gas-phase ion-pair formation e⁻ + SnH2(NMe3) → SnH2⁻ + NMe3⁺ + e⁻; CCSD(T)//ωB97X-D3(BJ) (remark: not checked against measurements); thermochemical reaction threshold ΔE(0 K) 7.74 eV
the gas-phase ion-pair formation e⁻ + NtBu → tBu⁻ + N⁺ + e⁻, parent molecule: tert-butylnitrene; CCSD(T)//ωB97X-D3(BJ) (remark: not checked against measurements); thermochemical reaction threshold ΔE(0 K) 17.50 eV
gas-phase ion-pair formation e⁻ + Ir(MeCp)(C2H4) → Ir(MeCp)⁻ + C2H4⁺ + e⁻; B2GP-PLYP-D3(BJ)//ωB97X-D3(BJ) (remark: not checked against measurements); thermochemical reaction threshold ΔE(0 K) 12.42 eV
the gas-phase dissociative ionization e⁻ + ZrCl3Br → ZrCl3⁺ + Br + 2 e⁻; r2SCAN-D4//ωB97X-D3(BJ) (remark: not checked against measurements); thermochemical reaction threshold ΔE(0 K) 12.07 eV
gas-phase dissociative electron attachment e⁻ + TiCp(OH)3 → TiCp(OH)2 + OH⁻; B2GP-PLYP-D3(BJ)//ωB97X-D3(BJ) (remark: not checked against measurements); thermochemical reaction threshold ΔE(0 K) 2.37 eV
gas-phase ion-pair formation e⁻ + Si(NEt2)(OMe)3 → Si(NEt2)(OMe)2⁺ + OCH3⁻ + e⁻; B2GP-PLYP-D3(BJ)//ωB97X-D3(BJ) (remark: not checked against measurements); thermochemical reaction threshold ΔE(0 K) 9.15 eV
gas-phase EI fragmentation SiCl₃(OH) + e⁻ → [SiCl₂(OH)]⁺ + Cl + 2e⁻; PBE0-D3(BJ)//ωB97X-D3(BJ) (remark: not checked against measurements); thermochemical reaction threshold ΔE(0 K) 12.28 eV
gas-phase dissociative ionization e⁻ + Ni(CO)(CNMe) → Ni(CNMe)⁺ + CO + 2 e⁻, CNMe: methyl isocyanide; r2SCAN-D4//ωB97X-D3(BJ) (remark: not checked against measurements); thermochemical reaction threshold ΔE(0 K) 9.06 eV
electron-induced dipolar dissociation of gaseous HfF₄(PH₃) into F⁻ and HfF₃(PH₃)⁺; r2SCAN-D4//ωB97X-D3(BJ) (remark: not checked against measurements); thermochemical reaction threshold ΔE(0 K) 9.74 eV
dissociative electron attachment to gas-phase SiH₃(NH₂) producing SiH₃⁻ and NH₂; r2SCAN-D4//ωB97X-D3(BJ) (remark: not checked against measurements); thermochemical reaction threshold ΔE(0 K) 2.78 eV
reaction CoF₂(g) + e⁻ → CoF(g) + F⁻(g); ωB97M-V//ωB97X-D3(BJ) (remark: not checked against measurements; a ground state's spin is unsure; spin-contaminated); thermochemical reaction threshold ΔE(0 K) 1.91 eV
gas-phase dissociative electron attachment e⁻ + LaH(vinyl)2 → LaH(vinyl)⁻ + C2H3; B2GP-PLYP-D3(BJ)//ωB97X-D3(BJ) (remark: not checked against measurements); thermochemical reaction threshold ΔE(0 K) 2.74 eV